formula, method, result
cubic strontium zirconate (100) on a rhombohedral nickel chloride (0001) substrate, r2SCAN+rVV10 with HSE06 band edges, valence band step from NiCl2 to SrZrO3 2.02 eV; conduction band step from NiCl2 to SrZrO3 2.64 eV
cubic sodium bromide (110) on an orthorhombic indium monosulfide (101) substrate, r2SCAN+rVV10 with HSE06 band edges, valence band step from InS to NaBr -1.88 eV; conduction band step from InS to NaBr 1.57 eV
"cubic sodium chloride (100) on an orthorhombic AlInN2(010) [wurtzite (10-10)] substrate, fit 2", r2SCAN+rVV10 with HSE06 band edges, valence band step from AlInN2 to NaCl -2.24 eV; conduction band step from AlInN2 to NaCl 1.93 eV
cubic calcium selenide (100) on an orthorhombic lead zirconate (001) substrate, r2SCAN+rVV10 with HSE06 band edges, valence band step from PbZrO3 to CaSe 1.72 eV; conduction band step from PbZrO3 to CaSe 1.03 eV
cubic cesium fluoride (100) on a rhombohedral gallium borate (10-11) substrate, r2SCAN+rVV10 with HSE06 band edges, valence band step from GaBO3 to CsF 0.211 eV; conduction band step from GaBO3 to CsF 1.25 eV
F-43m AlAs(111)A on R-3c Al2O3(0001), r2SCAN+rVV10 with HSE06 band edges, valence band step from Al2O3 to AlAs 3.10 eV; conduction band step from Al2O3 to AlAs -3.12 eV
P-4m2 InGaP2(112) [zincblende (110)] on P42/mnm ZnF2(100), r2SCAN+rVV10 with HSE06 band edges, valence band step from ZnF2 to InGaP2 3.86 eV; conduction band step from ZnF2 to InGaP2 -0.511 eV
Fm-3m KCl(100) on Fm-3m RbF(100), r2SCAN+rVV10 with HSE06 band edges, valence band step from RbF to KCl 0.669 eV; conduction band step from RbF to KCl -0.479 eV